Calculated properties

1. 1T-platinum diselenide (space group No. 164), two-dimensional crystal, 1 layer: rev-vdW-DF2 formation enthalpy -0.28 eV/atom
2. trigonal Mg5ZnO6 (space group No. 157): SevenNet-l3i5 (machine-learned potential) formation enthalpy -2.43 eV/atom